[r²SCAN+rVV10 with HSE06 band edges] Zn(0001)–ilmenite-structured ZnTiO3(10−14) interface: n-type Schottky barrier height = 0.843 eV
[r²SCAN+rVV10 with HSE06 band edges] MoS2(0001) [R3m] with an Ir(111) [Fm-3m] overlayer (remark: this method failed a lab check: a barrier's change between two metals on one substrate): n-type Schottky barrier height = 0.626 eV, p-type Schottky barrier height = 0.784 eV